Calculated properties

At the DFT (PBEsol) level, NbMoTiVSi4 (space group Pmm2) (-2.4% biaxial strain in the (010) plane) shows a theoretical band gap of 0.00 eV. At the rigid-ion Morse (force field) level, CoNiTi2O6 (space group R3) (+3.6% uniaxial strain along [0001]) (remark: not the ground state) shows a V/N of 10.8 A^3/atom. According to DFT (PBE), the indium gallium aluminum oxide In2GaAlO6 (space group Cm, monoclinic) has a lattice parameter a of 12.62 Å, a unit-cell edge length b of 3.238 Å, a c-axis lattice parameter of 6.029 Å, a volumetric mass density of 5.749 g/cc, a mean NN distance of 1.932 Å and a lattice angle β of the conventional cell of 98.15 degrees. At the PET-OMat-S (machine-learned potential) level, the cerium iron cobalt germanide CeFeCoGe2 (space group I-4m2, tetragonal) (biaxial ε∥ = +2%, (001) plane) shows a strain energy per atom of 8.472 meV/atom and a direction-averaged in-plane stress σip (positive for tension) of 3.969 GPa. At the r2SCAN meta-GGA level, KScHf2O6 (space group Amm2) (at 2.5 GPa) shows a lattice parameter a of 8.107 Å, a unit-cell edge length b of 5.633 Å, a c-axis lattice parameter of 5.873 Å, a volumetric mass density of 6.650 g/cc, a mean NN distance of 2.079 Å and a shortest Sc–neighbor distance in the first coordination shell of 1.972 Å. According to PET-OMat-S (machine-learned potential), the yttrium scandium indium nitride Y3Sc3InN7 (space group R3m, rhombohedral) has a V/N of 13.1 A^3/atom. At the DFT-LDA level, cesium hexafluorosilicate (space group Fm-3m, cubic) (fixed Tl2SiF6 cell) shows an electron effective mass of 0.48 mₑ. According to DFT (PBE), the manganese hafnium silicide MnHfSi (space group P63/mmc, hexagonal) (fixed BeHfSi cell) has a theoretical band gap of 0.00 eV. At the CHGNet 0.3.0 (machine-learned potential) level, a 2D form of barium tin oxide Ba3SnO4 (uniaxial strain of -1% parallel to the shortest primitive vector) (remark: doubtful: it relaxed to a cell whose proportions differ from the given one's by over 8%) shows a strain energy per atom of 0.389 meV/atom and a uniaxial stress as force per unit width (positive for tension) of -0.278 N/m. At the PET-OMat-S (machine-learned potential) level, ZrTi4N5 (space group R-3m) shows a bulk modulus K of 263 GPa. According to DFT-LDA, ordered Hf0.5Ti0.5O2 (space group P4/mmm, tetragonal) (remark: without LO-TO splitting) has a highest-frequency Γ mode without LO–TO splitting of 716 cm^-1. At the DFT (PBE) level, γ-copper(I) iodide (biaxial ε∥ = -1%, (111) plane) shows an electron effective mass of 0.15 mₑ. Experiment gives unstrained CuI (F-43m) an electron mass of 0.3 m_e (from emission band temperature shift, exciton-electron collision emission).